Calculated properties

Within r²SCAN+D3(BJ), Mo2WVSe5Te3 [Pm] is found to have a heat of formation of -0.53 eV per atom. Within DFT (r2SCAN), BaMoWO$_6$ [P312, #149] is found to have a heat of formation of -2.50 eV per atom.